Within N12-SX, ordered HgTe0.5Se0.5 (P-4m2, #115) is found to have a formation energy referenced to the F-43m phases of HgTe and HgSe of 12.66 meV/atom.